First-principles data

Task: estimate the r2SCAN+U result for La3Al2TiO9 (No. 12).
Answer: volume 11.4 Å³/atom

Q: What does r2SCAN give for Pt2Ag2Au5 (No. 2)?
A: The colour CIELAB (L*) is 82, the colour CIELAB (a*) is 1, the colour CIELAB (b*) is 6 and the colour CIELAB (C*) is 6.